Computed values

monoclinic HfO2 (P21/c), hydrogen–hydrogen complex (H_i–H_i), spin magnetic moments of 0 and 1 μB in charge states 0 and -1, respectively by r2SCAN (remark: one charge is never the lowest (negative U); one vibration describes it poorly; one charge would lose its carrier to a band; such barriers missed their lab check, and real ones can be far lower) => electron capture barrier E_b (classical, CCD, initial charge state q = 0) 0.63 eV
beta-Si3N4, oxygen in an interstitial position, spin state with total moment 1 μB for defect charge +1 and 0 μB for defect charge 0, metastable form of the defect at charge 0 by DD-r2SCAN (remark: from an extrapolated curve; such barriers missed their lab check, and real ones can be far lower) => classical thermal barrier for hole capture from the 1D configuration-coordinate model, starting charge state 0 0.03 eV
wurtzite GaN (P63mc), Mn on Ga's site, net spin 4 μB at charge 0 and 5 μB at charge -1 by DD-r2SCAN (remark: such barriers missed their lab check, and real ones can be far lower) => electron capture barrier E_b (classical, CCD, initial charge state q = 0) 0.48 eV, Marcus barrier height for electron trapping at the defect with charge 0 0.57 eV, Marcus activation energy for hole capture by the defect in charge state -1 0.42 eV
low quartz (SiO2), silver in an interstitial position, spin magnetic moments of 0 and 1 μB in charge states +1 and 0, respectively by r2SCAN (remark: one charge is never the lowest (negative U); one vibration describes it poorly; from an extrapolated curve; such barriers missed their lab check, and real ones can be far lower) => electron capture barrier E_b (classical, CCD, initial charge state q = +1) 0.01 eV, Marcus barrier height for electron trapping at the defect with charge +1 0.02 eV, Marcus activation energy for hole capture by the defect in charge state 0 1.67 eV